[PBE] MoC/HfO2 (2.4 nm)/SiO2 (0.7 nm) gate stack with 1 Al and 2 Zr in the cap plane, 3 vacancies in the oxygen plane and 4 vacancies in the contact plane: threshold gate voltage = 0.756 V, log₁₀ of the gate current density J_g = -10.3 A/cm², channel sheet charge density = 0.0601 10¹²/cm², effective work function = 4.97 eV, work per unit area to separate the interface into two free surfaces = 7.07 J/m^2
[r2SCAN] Cd3Sc2O6 in C2/m: magnetic moment = 0.00 Bohr magnetons per atom
[r2SCAN+rVV10] ScCu2Al in Fm-3m, (331) surface: surface energy = 1.91 J/m^2
[HSE06] PbHfS3 in Pnma, no. 62: theoretical band-gap energy = 2.01 eV